{"compound": "Sc3GaO6", "space_group": "R3", "method": "MACE-MPA-0 (machine-learned potential)", "formation energy [eV/atom]": -3.2}
{"compound": "BaSrHf2O6", "space_group": "Imm2", "method": "DFT (LDA)", "remark": "doubtful: it includes the strain energy of another functional's geometry", "formation energy [eV/atom]": -3.7}
{"compound": "K2BiSbTe4", "space_group": "C2/m", "method": "DFT-PBEsol", "formation energy [eV/atom]": -0.6}
{"compound": "ordered SnS0.6Se1.4", "space_group": "Cm", "method": "PBE+D3(BJ)", "formation energy [eV/atom]": -0.4}
{"compound": "AuInI4", "space_group": "R-3m", "method": "MACE-MPA-0 (machine-learned potential)", "remark": "doubtful: it includes the strain energy of another functional's geometry", "formation energy [eV/atom]": -0.3}
{"compound": "ordered Ge0.5Sn0.5O2", "space_group": "C2", "method": "DFT-PBEsol", "formation energy [eV/atom]": -1.5}
{"compound": "Ti3N2P2", "space_group": "P21/m", "method": "DFT-PBE", "remark": "doubtful: it includes the strain energy of another functional's geometry", "formation energy [eV/atom]": -0.9}
{"compound": "ScAl2BSb4", "space_group": "P3m1", "method": "DFT-PBE", "formation energy [eV/atom]": 0.1}
{"compound": "TiMoN2", "space_group": "P-3m1", "system": "P-3m1 ordering, 62% unlike pairs", "method": "DFT-PBEsol", "formation energy [eV/atom]": -1.2}
{"compound": "MoRu2Al", "space_group": "Fm-3m", "method": "BLYP", "formation energy [eV/atom]": -0.3}
{"compound": "Zr2CSi", "space_group": "Pmmn", "method": "PET-MAD-S 1.6 (machine-learned potential)", "formation energy [eV/atom]": -0.8}
{"compound": "ordered W0.5Mo0.5O2", "space_group": "P-6m2", "method": "vdW-DF2", "remark": "doubtful: it includes the strain energy of another functional's geometry", "formation energy [eV/atom]": -2.1}
{"compound": "Tl3PBr6", "space_group": "Fm-3m", "method": "DFT-PBEsol", "remark": "doubtful: it includes the strain energy of another functional's geometry", "formation energy [eV/atom]": -0.6}
{"compound": "Sn3PtSe8", "space_group": "P-3m1", "method": "DFT (LDA)", "formation energy [eV/atom]": -0.4}
{"compound": "MgNi4O6", "space_group": "Cmcm", "method": "PBE+U", "formation energy [eV/atom]": -1.4}
{"compound": "ordered Hg0.5Mg0.5Se", "space_group": "P3m1", "system": "P3m1 ordering, 38% unlike pairs", "method": "RPBE", "remark": "doubtful: it includes the strain energy of another functional's geometry", "formation energy [eV/atom]": -0.6}